DFT results

Compound & Case & Method & Remark & Result \\
\hline
bare W(110) & MoO2Cl2 adsorbed on a full inhibitor layer of butanethiol (bound by BuSH → C4H9S* + ½ H2; 6.1 per nm²), less one molecule per cell,, 1.48 nm² cell & transition-state theory on rev-vdW-DF2//r2SCAN+rVV10 & not checked against measurements; it binds more strongly between the inhibitors; the adsorbed precursor is ionized, so this holds only at about one per cell; the reference layer relaxed to a lower form; with estimated vibrations & activation energy of non-dissociative desorption at 400 °C (Arrhenius) 0.69 eV; log10 k$_{des}$ (k$_{des}$ in s⁻¹) for desorption of the intact molecule at 250 °C 9.7; log10 k$_{des}$ (k$_{des}$ in s⁻¹) for desorption of the intact molecule at 400 °C 11.2; log10 k$_{des}$ (k$_{des}$ in s⁻¹) for desorption of the intact molecule at 550 °C 12.2 \\
OH-terminated amorphous Al$_{2}$O$_{3}$ (7.2 OH nm⁻²) & bis(acetylacetonato)dioxomolybdenum adsorbed on a full inhibitor layer of aniline (bound by aniline + OH* → C6H6N* + H2O; 4.5 per nm²), less one molecule per cell,, 1.11 nm² of surface per supercell & transition-state theory on HSE06-D3(BJ)//r2SCAN+rVV10 & not checked against measurements; crowded by its periodic images; one patch of a glass that a learned potential made; the slab has a lower form; with estimated vibrations & activation energy of non-dissociative desorption at 250 °C (Arrhenius) 0.83 eV; log10 k$_{des}$ (k$_{des}$ in s⁻¹) for desorption of the intact molecule at 150 °C 8.6; log10 k$_{des}$ (k$_{des}$ in s⁻¹) for desorption of the intact molecule at 250 °C 10.5; log10 k$_{des}$ (k$_{des}$ in s⁻¹) for desorption of the intact molecule at 350 °C 11.8 \\
clean RuO$_{2}$(110) surface & tetrakis(dimethylamido)hafnium adsorbed, 1.18 nm² of surface per supercell & transition-state theory on rev-vdW-DF2//r2SCAN+rVV10 & this method missed its lab check on desorption; its electronic state is in doubt; r2SCAN+rVV10's magnetism here may be an artefact & activation energy of non-dissociative desorption at 250 °C (Arrhenius) 3.92 eV; log10 k$_{des}$ (k$_{des}$ in s⁻¹) for desorption of the intact molecule at 150 °C -22.5; log10 k$_{des}$ (k$_{des}$ in s⁻¹) for desorption of the intact molecule at 250 °C -13.5; log10 k$_{des}$ (k$_{des}$ in s⁻¹) for desorption of the intact molecule at 350 °C -7.5; log10 k$_{des}$ (k$_{des}$ in s⁻¹) for desorption of the intact molecule at 450 °C -3.1 \\
clean TiN(100) surface & trimethylgallium adsorbed on a full inhibitor layer of aniline (bound by aniline → C6H6N* + ½ H2; 4.5 per nm²), less one molecule per cell,, 1.78 nm² of surface per supercell & transition-state theory on optB88-vdW//r2SCAN+rVV10 & not checked against measurements; with estimated vibrations & activation energy of non-dissociative desorption at 250 °C (Arrhenius) 0.79 eV; log10 k$_{des}$ (k$_{des}$ in s⁻¹) for desorption of the intact molecule at 150 °C 6.6; log10 k$_{des}$ (k$_{des}$ in s⁻¹) for desorption of the intact molecule at 250 °C 8.4; log10 k$_{des}$ (k$_{des}$ in s⁻¹) for desorption of the intact molecule at 350 °C 9.6 \\
aminated monoclinic HfO$_{2}$(001) with 3.8 × 10¹⁴ cm⁻² bridging NH$_{2}$ and 3.8 × 10¹⁴ cm⁻² bridging OH & MoO2Cl2 adsorbed, 1.06 nm² of surface per supercell & transition-state theory on HSE06-D3(BJ)//r2SCAN+rVV10 & not checked against measurements; the slab has a lower form & activation energy of non-dissociative desorption at 250 °C (Arrhenius) 2.03 eV; log10 k$_{des}$ (k$_{des}$ in s⁻¹) for desorption of the intact molecule at 150 °C -6.2; log10 k$_{des}$ (k$_{des}$ in s⁻¹) for desorption of the intact molecule at 250 °C -1.6; log10 k$_{des}$ (k$_{des}$ in s⁻¹) for desorption of the intact molecule at 350 °C 1.6; log10 k$_{des}$ (k$_{des}$ in s⁻¹) for desorption of the intact molecule at 450 °C 3.8 \\
Si0.5Ge0.5(100)-(2×1), with one H on each dimer atom & RuO4 adsorbed, 1.22 nm² cell & transition-state theory on HSE06-D3(BJ)//r2SCAN+rVV10 & not checked against measurements; a lower, reacted state exists; one random arrangement of the alloy & activation energy of non-dissociative desorption at 250 °C (Arrhenius) 0.29 eV; log10 k$_{des}$ (k$_{des}$ in s⁻¹) for desorption of the intact molecule at 150 °C 11.6; log10 k$_{des}$ (k$_{des}$ in s⁻¹) for desorption of the intact molecule at 250 °C 12.3; log10 k$_{des}$ (k$_{des}$ in s⁻¹) for desorption of the intact molecule at 350 °C 12.7; log10 k$_{des}$ (k$_{des}$ in s⁻¹) for desorption of the intact molecule at 450 °C 13.0 \\
amorphous MoO3 with 4.1 OH per nm² (a model of molybdenum's native oxide), carrying the product of O-H* + Mo(NtBu)2(NMe2)2 → O-Mo(NtBu)2(NMe2)* + HNMe2 & H2 adsorbed, 1.46 nm² of surface per supercell & transition-state theory on HSE06-D3(BJ)//r2SCAN+rVV10 & not checked against measurements; one patch of a glass that a learned potential made & activation energy of non-dissociative desorption at 250 °C (Arrhenius) 0.02 eV; log10 k$_{des}$ (k$_{des}$ in s⁻¹) for desorption of the intact molecule at 150 °C 12.7; log10 k$_{des}$ (k$_{des}$ in s⁻¹) for desorption of the intact molecule at 250 °C 12.8; log10 k$_{des}$ (k$_{des}$ in s⁻¹) for desorption of the intact molecule at 350 °C 12.8; log10 k$_{des}$ (k$_{des}$ in s⁻¹) for desorption of the intact molecule at 450 °C 12.8 \\
bare Ru(0001) surface & TiBr4 adsorbed on a full inhibitor layer of (dimethylamino)trimethylsilane (bound by SiMe3(NMe2) → SiC5H14N* + ½ H2; 1.9 per nm²), 1.57 nm² of surface per supercell & transition-state theory on rev-vdW-DF2//r2SCAN+rVV10 & not checked against measurements; it binds more strongly between the inhibitors; the adsorbed precursor is ionized, so this holds only at about one per cell; with estimated vibrations & activation energy of non-dissociative desorption at 400 °C (Arrhenius) 0.49 eV; log10 k$_{des}$ (k$_{des}$ in s⁻¹) for desorption of the intact molecule at 250 °C 12.0; log10 k$_{des}$ (k$_{des}$ in s⁻¹) for desorption of the intact molecule at 400 °C 13.1 \\
bare Cu(111) surface & bis(ethylcyclopentadienyl)ruthenium adsorbed on a full inhibitor layer of (dimethylamino)dimethyl(octyl)silane (bound by SiMe2(nOct)(NMe2) → SiC12H28N* + ½ H2; 1.3 per nm²), less one molecule per cell,, 1.48 nm² of surface per supercell & transition-state theory on rev-vdW-DF2//r2SCAN+rVV10 & not checked against measurements; with estimated vibrations & activation energy of non-dissociative desorption at 250 °C (Arrhenius) 1.09 eV; log10 k$_{des}$ (k$_{des}$ in s⁻¹) for desorption of the intact molecule at 150 °C 5.3; log10 k$_{des}$ (k$_{des}$ in s⁻¹) for desorption of the intact molecule at 250 °C 7.8; log10 k$_{des}$ (k$_{des}$ in s⁻¹) for desorption of the intact molecule at 350 °C 9.4 \\
w-CoO(0001) with a bridging OH density of 5.7 × 10¹⁴ cm⁻² (Co native oxide model) & MoO2Cl2 adsorbed on a full inhibitor layer of aniline (bound by aniline + OH* → C6H6N* + H2O; 3.6 per nm²), less one molecule per cell,, 1.40 nm² of surface per supercell & transition-state theory on r2SCAN+rVV10 & not checked against measurements; with estimated vibrations & activation energy of non-dissociative desorption at 400 °C (Arrhenius) 2.16 eV; log10 of the pre-exponential factor for molecular desorption in s⁻¹ at 400 °C 17.7; log10 k$_{des}$ (k$_{des}$ in s⁻¹) for desorption of the intact molecule at 250 °C -3.1; log10 k$_{des}$ (k$_{des}$ in s⁻¹) for desorption of the intact molecule at 400 °C 1.5; log10 k$_{des}$ (k$_{des}$ in s⁻¹) for desorption of the intact molecule at 550 °C 4.5 \\
bare Rh(111) surface & tricarbonyl(trimethylenemethane)ruthenium adsorbed, 0.99 nm² of surface per supercell & transition-state theory on r2SCAN+rVV10 & r2SCAN+rVV10's magnetism here may be an artefact & activation energy of non-dissociative desorption at 250 °C (Arrhenius) 3.33 eV; log10 of the pre-exponential factor for molecular desorption in s⁻¹ at 250 °C 19.3; log10 k$_{des}$ (k$_{des}$ in s⁻¹) for desorption of the intact molecule at 150 °C -20.4; log10 k$_{des}$ (k$_{des}$ in s⁻¹) for desorption of the intact molecule at 250 °C -12.8; log10 k$_{des}$ (k$_{des}$ in s⁻¹) for desorption of the intact molecule at 350 °C -7.7; log10 k$_{des}$ (k$_{des}$ in s⁻¹) for desorption of the intact molecule at 450 °C -4.0 \\
bare cubic TaN(100), distorted & 3-hexyne adsorbed, 1.54 nm² cell & transition-state theory on optB88-vdW//r2SCAN+rVV10 & not checked against measurements; a structure isn't fully relaxed; its electronic state is in doubt; the ideal slab's distortion is peculiar to this cell & activation energy of non-dissociative desorption at 250 °C (Arrhenius) 2.18 eV; log10 k$_{des}$ (k$_{des}$ in s⁻¹) for desorption of the intact molecule at 150 °C -7.8; log10 k$_{des}$ (k$_{des}$ in s⁻¹) for desorption of the intact molecule at 250 °C -2.8; log10 k$_{des}$ (k$_{des}$ in s⁻¹) for desorption of the intact molecule at 350 °C 0.6; log10 k$_{des}$ (k$_{des}$ in s⁻¹) for desorption of the intact molecule at 450 °C 3.0 \\
amorphous Si$_{3}$N$_{4}$ film surface with NH$_{2}$ and NH site densities of 4.3 and 4.3 nm⁻², respectively & HfCl4 adsorbed on a full inhibitor layer of (3-aminopropyl)triethoxysilane (bound by APTES → SiC9H22NO3* + H*; 1.7 per nm²), less one molecule per cell,, 1.16 nm² of surface per supercell & transition-state theory on r2SCAN+rVV10 & not checked against measurements; one patch of a glass that a learned potential made; the slab has a lower form; with estimated vibrations & activation energy of non-dissociative desorption at 250 °C (Arrhenius) 2.36 eV; log10 of the pre-exponential factor for molecular desorption in s⁻¹ at 250 °C 18.8; log10 k$_{des}$ (k$_{des}$ in s⁻¹) for desorption of the intact molecule at 150 °C -9.3; log10 k$_{des}$ (k$_{des}$ in s⁻¹) for desorption of the intact molecule at 250 °C -3.9; log10 k$_{des}$ (k$_{des}$ in s⁻¹) for desorption of the intact molecule at 350 °C -0.3 \\
2×1-reconstructed Ge(100) with both atoms of each dimer terminated by one H apiece & MoO2Cl2 adsorbed, 1.28 nm² of surface per supercell & transition-state theory on HSE06-D3(BJ)//r2SCAN+rVV10 & not checked against measurements & activation energy of non-dissociative desorption at 250 °C (Arrhenius) 0.56 eV; log10 k$_{des}$ (k$_{des}$ in s⁻¹) for desorption of the intact molecule at 150 °C 9.7; log10 k$_{des}$ (k$_{des}$ in s⁻¹) for desorption of the intact molecule at 250 °C 11.0; log10 k$_{des}$ (k$_{des}$ in s⁻¹) for desorption of the intact molecule at 350 °C 11.9; log10 k$_{des}$ (k$_{des}$ in s⁻¹) for desorption of the intact molecule at 450 °C 12.5 \\
amorphous Ta2O5 with 4.7 OH per nm², carrying the product of O-H* + Mo(NMe2)4 → O-Mo(NMe2)3* + HNMe2 (with further changes of bonds) & H2 adsorbed, 1.27 nm² of surface per supercell & transition-state theory on HSE06-D3(BJ)//r2SCAN+rVV10 & not checked against measurements; one patch of a glass that a learned potential made; the precursor's own reaction is doubtful; the slab has a lower form & activation energy of non-dissociative desorption at 250 °C (Arrhenius) 0.08 eV; log10 k$_{des}$ (k$_{des}$ in s⁻¹) for desorption of the intact molecule at 150 °C 12.6; log10 k$_{des}$ (k$_{des}$ in s⁻¹) for desorption of the intact molecule at 250 °C 12.8; log10 k$_{des}$ (k$_{des}$ in s⁻¹) for desorption of the intact molecule at 350 °C 12.9; log10 k$_{des}$ (k$_{des}$ in s⁻¹) for desorption of the intact molecule at 450 °C 12.9 \\
methylated a-SiO$_{2}$ (SiOCH model) with 2.8 Si-CH$_{3}$ and 1.4 OH per nm² & bis(1-dimethylamino-2-propoxo)nickel adsorbed, 1.45 nm² of surface per supercell & transition-state theory on r2SCAN+rVV10 & not checked against measurements; one patch of a glass that a learned potential made; the slab may have a lower form & activation energy of non-dissociative desorption at 250 °C (Arrhenius) 1.22 eV; log10 of the pre-exponential factor for molecular desorption in s⁻¹ at 250 °C 18.8; log10 k$_{des}$ (k$_{des}$ in s⁻¹) for desorption of the intact molecule at 150 °C 4.2; log10 k$_{des}$ (k$_{des}$ in s⁻¹) for desorption of the intact molecule at 250 °C 7.0; log10 k$_{des}$ (k$_{des}$ in s⁻¹) for desorption of the intact molecule at 350 °C 8.9; log10 k$_{des}$ (k$_{des}$ in s⁻¹) for desorption of the intact molecule at 450 °C 10.3 \\
bare Co(0001) surface & dicarbonyl(cyclopentadienyl)cobalt adsorbed on a full inhibitor layer of (dimethylamino)trimethylsilane (bound by SiMe3(NMe2) → SiC5H14N* + ½ H2; 2.0 per nm²), less one molecule per cell,, 1.47 nm² of surface per supercell & transition-state theory on rev-vdW-DF2//r2SCAN+rVV10 & not checked against measurements; with estimated vibrations & activation energy of non-dissociative desorption at 250 °C (Arrhenius) 2.74 eV; log10 k$_{des}$ (k$_{des}$ in s⁻¹) for desorption of the intact molecule at 150 °C -14.0; log10 k$_{des}$ (k$_{des}$ in s⁻¹) for desorption of the intact molecule at 250 °C -7.7; log10 k$_{des}$ (k$_{des}$ in s⁻¹) for desorption of the intact molecule at 350 °C -3.5 \\
Si(100)(2×1) saturated with one NH$_{2}$/H pair per dimer (all NH$_{2}$ on one side of the row) & MoOCl4 adsorbed, 1.18 nm² of surface per supercell & transition-state theory on r2SCAN+rVV10 & not checked against measurements; an electron probably moves on adsorption & activation energy of non-dissociative desorption at 250 °C (Arrhenius) 1.40 eV; log10 of the pre-exponential factor for molecular desorption in s⁻¹ at 250 °C 17.2; log10 k$_{des}$ (k$_{des}$ in s⁻¹) for desorption of the intact molecule at 150 °C 0.5; log10 k$_{des}$ (k$_{des}$ in s⁻¹) for desorption of the intact molecule at 250 °C 3.7; log10 k$_{des}$ (k$_{des}$ in s⁻¹) for desorption of the intact molecule at 350 °C 5.9; log10 k$_{des}$ (k$_{des}$ in s⁻¹) for desorption of the intact molecule at 450 °C 7.4 \\
hydroxylated (0001) face of hexagonal La$_{2}$O$_{3}$ at an areal OH density of 10.0 nm⁻² & tetrakis(dimethylamido)hafnium adsorbed on a full inhibitor layer of aniline (bound by aniline + OH* → C6H6N* + H2O; 3.3 per nm²), 1.20 nm² of surface per supercell & transition-state theory on HSE06-D3(BJ)//r2SCAN+rVV10 & not checked against measurements; the slab has a lower form; the surface has many forms, and lower ones may exist; with estimated vibrations & activation energy of non-dissociative desorption at 250 °C (Arrhenius) 0.74 eV; log10 k$_{des}$ (k$_{des}$ in s⁻¹) for desorption of the intact molecule at 150 °C 10.3; log10 k$_{des}$ (k$_{des}$ in s⁻¹) for desorption of the intact molecule at 250 °C 12.0; log10 k$_{des}$ (k$_{des}$ in s⁻¹) for desorption of the intact molecule at 350 °C 13.1 \\
bare WC(0001), W termination & tetrakis(dimethylamido)hafnium adsorbed on a full inhibitor layer of (dimethylamino)trimethylsilane (bound by SiMe3(NMe2) → SiC4H12N* + CH3*; 1.1 per nm²), 0.88 nm² of surface per supercell & transition-state theory on rev-vdW-DF2//r2SCAN+rVV10 & not checked against measurements; with estimated vibrations & activation energy of non-dissociative desorption at 250 °C (Arrhenius) 0.77 eV; log10 k$_{des}$ (k$_{des}$ in s⁻¹) for desorption of the intact molecule at 150 °C 9.9; log10 k$_{des}$ (k$_{des}$ in s⁻¹) for desorption of the intact molecule at 250 °C 11.7; log10 k$_{des}$ (k$_{des}$ in s⁻¹) for desorption of the intact molecule at 350 °C 12.8 \\
bare Mo(110) surface & MoF6 adsorbed on a full inhibitor layer of pyridine (bound by pyridine → C5H4N* + ½ H2; 4.6 per nm²), less one molecule per cell,, 1.54 nm² of surface per supercell & transition-state theory on r2SCAN+rVV10 & not checked against measurements; the inhibitors move aside, over an unknown barrier; with estimated vibrations & activation energy of non-dissociative desorption at 400 °C (Arrhenius) 2.98 eV; log10 of the pre-exponential factor for molecular desorption in s⁻¹ at 400 °C 16.2; log10 k$_{des}$ (k$_{des}$ in s⁻¹) for desorption of the intact molecule at 250 °C -12.5; log10 k$_{des}$ (k$_{des}$ in s⁻¹) for desorption of the intact molecule at 400 °C -6.1; log10 k$_{des}$ (k$_{des}$ in s⁻¹) for desorption of the intact molecule at 550 °C -2.0 \\
bare Pt(111) surface & methoxo(methyl)bis(methylcyclopentadienyl)hafnium adsorbed, 1.07 nm² of surface per supercell & transition-state theory on optB88-vdW//r2SCAN+rVV10 & not checked against measurements; its electronic state is in doubt & activation energy of non-dissociative desorption at 250 °C (Arrhenius) 1.82 eV; log10 k$_{des}$ (k$_{des}$ in s⁻¹) for desorption of the intact molecule at 150 °C -2.5; log10 k$_{des}$ (k$_{des}$ in s⁻¹) for desorption of the intact molecule at 250 °C 1.6; log10 k$_{des}$ (k$_{des}$ in s⁻¹) for desorption of the intact molecule at 350 °C 4.4; log10 k$_{des}$ (k$_{des}$ in s⁻¹) for desorption of the intact molecule at 450 °C 6.4 \\